Calculated properties

formula & system & theory & remark & result \\
\hline
low-density a-InGaZnO$_4$ (ρ = 5.24 g/cm³) & O atom (bonded to 1 In, 1 Ga and 1 Zn; 3.27 Å from the defect) at interstitial H (charge +1; as a hydroxyl; nearest metals Ga at 2.4 Å, Zn at 2.7 Å, Zn at 2.9 Å, Zn at 2.9 Å and Ga at 3.1 Å) & HSE06 on r2SCAN geometries & such values missed their lab check; a learned potential made the glass & oxygen-17 quadrupolar coupling C_Q 5.24 MHz \\
non-crystalline In–Ga–Zn oxide with [In]:[Ga]:[Zn] = 3:1:2 & O atom (bonded to 2 In, 1 Ga and 1 Zn; 2.87 Å from the defect) at an O vacancy (charge +2; the missing O was bonded to 2 In and 2 Zn; nearest metals Zn at 1.9 Å, In at 2.2 Å, In at 2.3 Å, Zn at 2.5 Å and In at 3.6 Å) & HSE06 on r2SCAN geometries & such values missed their lab check; a learned potential made the glass & oxygen-17 quadrupolar coupling C_Q -1.67 MHz \\
a-InZnO (In:Zn = 1:5) & O atom (bonded to 1 In and 3 Zn at 1.92 to 2.25 Å) (the higher in coupling of 2 such), defect-free, quenched sample 1 & r2SCAN with semicore states & such values missed their lab check; a learned potential made the glass & oxygen-17 quadrupolar coupling C_Q -1.59 MHz \\
non-crystalline In–Ga–Zn oxide with [In]:[Ga]:[Zn] = 5:1:6 & O atom (bonded to 2 In and 2 Zn at 1.98 to 2.47 Å), defect-free, quenched sample 1 & HSE06 on r2SCAN geometries & such values missed their lab check; a learned potential made the glass; the sign means little, as η is near 1 & oxygen-17 quadrupolar coupling C_Q 2.45 MHz \\
non-crystalline In–Ga–Zn oxide with [In]:[Ga]:[Zn] = 1:2:1 & O atom (bonded to 1 In, 1 Ga and 1 Zn; 3.00 Å from the defect) at an O vacancy (charge 0; the missing O was bonded to 1 Ga and 3 Zn; nearest metals Zn at 1.5 Å, Zn at 1.6 Å, Zn at 1.6 Å, Ga at 2.7 Å and In at 3.5 Å) & DFT-r2SCAN & such values missed their lab check; a learned potential made the glass & oxygen-17 quadrupolar coupling C_Q 5.31 MHz; asymmetry parameter of the nuclear quadrupole interaction 0.27 \\
amorphous In-Ga-Zn oxide (In:Ga:Zn = 1:3:2) & O atom (bonded to 1 In and 2 Zn; 1.62 Å from the defect) at interstitial H (charge +1; as a hydroxyl; nearest metals Zn at 2.4 Å, Ga at 2.4 Å, In at 2.7 Å, Zn at 3.1 Å and In at 3.1 Å) & HSE06 on r2SCAN geometries & such values missed their lab check; a learned potential made the glass & oxygen-17 quadrupolar coupling C_Q 4.03 MHz \\
non-crystalline In–Ga–Zn oxide with [In]:[Ga]:[Zn] = 10:1:1 & O atom (bonded to 4 In; 2.63 Å from the defect) at an O vacancy holding two H (charge 0; as two H on metals; the missing O was bonded to 4 In; nearest metals In at 2.1 Å, In at 2.2 Å, In at 2.3 Å, In at 2.3 Å and In at 3.4 Å) & DFT-r2SCAN & such values missed their lab check; a learned potential made the glass & oxygen-17 quadrupolar coupling C_Q -1.13 MHz; asymmetry parameter of the nuclear quadrupole interaction 0.60 \\
a-InZnO (In:Zn = 1:1) & O atom (bonded to 4 Zn; 3.46 Å from the defect) at interstitial H (charge -1; as a hydroxyl; nearest metals Zn at 2.7 Å, In at 2.7 Å, In at 2.8 Å, Zn at 2.8 Å and In at 3.0 Å) & LAK on r2SCAN geometries & such values missed their lab check; a learned potential made the glass; it may ionize in a larger cell; metals trap two of the electrons, and in HSE06 such forms are almost never as stable as charge +1; includes a lasting rearrangement of the glass & oxygen-17 quadrupolar coupling C_Q -1.94 MHz \\
amorphous In-Ga-Zn oxide (In:Ga:Zn = 1:1:2) & O atom (bonded to 1 In, 1 Ga and 2 Zn at 2.06 to 2.14 Å), defect-free, quenched sample 3 & DFT-r2SCAN & such values missed their lab check; a learned potential made the glass & oxygen-17 quadrupolar coupling C_Q 1.68 MHz; asymmetry parameter of the nuclear quadrupole interaction 0.65 \\
non-crystalline In–Ga–Zn oxide with [In]:[Ga]:[Zn] = 2:1:3 & O atom (bonded to 3 In and 1 Zn; 2.68 Å from the defect) at an O vacancy holding one H (charge -1; as H on metal; the missing O was bonded to 2 In and 1 Zn; nearest metals Zn at 1.8 Å, In at 2.1 Å, In at 2.3 Å, In at 3.3 Å and In at 3.4 Å) & LAK on r2SCAN geometries & such values missed their lab check; a learned potential made the glass; metals trap two of the electrons, and in HSE06 such forms are almost never as stable as charge +1; includes a lasting rearrangement of the glass & oxygen-17 quadrupolar coupling C_Q 1.33 MHz \\
non-crystalline In–Ga–Zn oxide with [In]:[Ga]:[Zn] = 3:1:1 & O atom (bonded to 2 In and 2 Ga; 3.80 Å from the defect) at an O vacancy holding two H (charge +2; as one H on metal and a hydroxyl; the missing O was bonded to 1 In and 3 Zn; nearest metals In at 2.0 Å, Zn at 2.1 Å, Zn at 2.3 Å, Zn at 2.8 Å and Zn at 3.1 Å) & LAK on r2SCAN geometries & such values missed their lab check; a learned potential made the glass & oxygen-17 quadrupolar coupling C_Q 3.59 MHz \\
non-crystalline In–Ga–Zn oxide with [In]:[Ga]:[Zn] = 2:1:1 & O atom (bonded to 1 In and 2 Ga; 3.89 Å from the defect) at an O vacancy holding two H (charge +2; as one H on metal and a hydroxyl; the missing O was bonded to 3 In and 1 Zn; nearest metals Zn at 1.8 Å, In at 2.1 Å, In at 2.4 Å, In at 2.4 Å and Ga at 3.8 Å) & HSE06 on r2SCAN geometries & such values missed their lab check; a learned potential made the glass & oxygen-17 quadrupolar coupling C_Q 5.99 MHz \\
amorphous In-Ga-Zn oxide (In:Ga:Zn = 5:1:3) & O atom (bonded to 1 In, 1 Ga and 2 Zn; 3.94 Å from the defect) at interstitial H (charge +1; as a hydroxyl; nearest metals Zn at 2.3 Å, In at 2.6 Å, In at 2.7 Å, In at 2.8 Å and In at 2.9 Å) & DFT-r2SCAN & such values missed their lab check; a learned potential made the glass; the sign means little, as η is near 1 & oxygen-17 quadrupolar coupling C_Q -2.11 MHz; asymmetry parameter of the nuclear quadrupole interaction 0.96 \\
a-InGaO (In:Ga = 1:1) & O atom (bonded to 3 Ga at 1.83 to 2.14 Å), defect-free, quenched sample 4 & DFT-r2SCAN & such values missed their lab check; a learned potential made the glass & oxygen-17 quadrupolar coupling C_Q 6.26 MHz; asymmetry parameter of the nuclear quadrupole interaction 0.52 \\